Computed values

IrCo [No. 166]
functional: HSE12
remark: doubtful: the cells may be in different spin or electronic states, so their differences needn't come from the stated change
mean density of states in a window of roughly ±0.2 eV centred on E_F: 0.404 states/eV per atom
degree of spin polarisation around E_F: -25.36 %
largest atomic spin magnetic moment: 2.398 Bohr magnetons

SrPd5Bi2 [No. 71], (001) face, 11.5-Å-thick slab
functional: r2SCAN+SOC
mean density of states in a window of roughly ±0.2 eV centred on E_F: 0.524 states/eV per atom

ScPtGaAl [No. 36], (010) face, 9.7-Å-thick slab
functional: optB88-vdW
mean density of states in a window of roughly ±0.2 eV centred on E_F: 0.589 states/eV per atom

Hf2ZnN, (11-20) surface slab, ≈10-Å-thick layer with the outermost Zn substituted by Cd, indices in the ordered crystal's lattice basis
functional: r2SCAN meta-GGA
mean density of states in a window of roughly ±0.2 eV centred on E_F: 0.423 states/eV per atom

Cu2Si [P-62m], (10-10) surface, 21.9 Å film
functional: r2SCAN meta-GGA
mean density of states in a window of roughly ±0.2 eV centred on E_F: 0.253 states/eV per atom

BaPdCuGa [No. 160], (11-20) face, 4.4-Å-thick slab
functional: r2SCAN meta-GGA
mean density of states in a window of roughly ±0.2 eV centred on E_F: 0.282 states/eV per atom

Hf2PSe2 [R-3m], sheet, 3 layers
functional: r2SCAN+D3(BJ)
mean density of states in a window of roughly ±0.2 eV centred on E_F: 0.295 states/eV per atom

InBiO2, (10-10) surface slab, thickness: approx. 9 Å, indexing: ordered cell
functional: rev-vdW-DF2
mean density of states in a window of roughly ±0.2 eV centred on E_F: 0.197 states/eV per atom